Simulation summary

crystal; case; method; remark; result
HCl adsorbed on GaN(0001), with three Cl for every four top Ga atoms; coverage 0.95 per nm², intact; RPBE-D3//r2SCAN+rVV10; "not checked against measurements; the slab has an unscreened polarization field"; adsorption energy (negative if bound) -0.18 eV
O2 on Rh(111) at an initial Cp coverage of 1.3 nm⁻²; in-plane cell area 1.57 nm²; RPBE//rev-vdW-DF2; the same calculation in rev-vdW-DF2 missed its lab check on clean surfaces; adsorption energy E_ads (negative = bound) -1.00 eV